Computed values

BiTeCl on MoS2 by HSE06 with a spin-orbit shift → theoretical band gap of MoS2 2.074 eV, theoretical band gap of BiTeCl 1.337 eV
1L-SnSe2/1L-Bi2Te2S by HSE06 with a spin-orbit shift → theoretical band gap of Bi2Te2S 0.576 eV, theoretical band gap of SnSe2 1.452 eV
1L-Bi2Te2S/1L-SnS2 by HSE06 with a spin-orbit shift → theoretical band gap of SnS2 2.457 eV, theoretical band gap of Bi2Te2S 0.576 eV
1L-In2Se3-tet/1L-Bi2Te3 by HSE06 with a spin-orbit shift → theoretical band gap of Bi2Te3 0.439 eV, theoretical band gap of In2Se3-tet 1.504 eV
WTeSe on BiTeCl by HSE06 with a spin-orbit shift (remark: unreliable, as it has next to no gap) → theoretical band gap of BiTeCl 1.337 eV, theoretical band gap of WTeSe 1.493 eV
1L-Bi2Te2S/1L-GeH by HSE06 with a spin-orbit shift (remark: unreliable, as it has next to no gap) → theoretical band gap of GeH 1.952 eV, theoretical band gap of Bi2Te2S 0.576 eV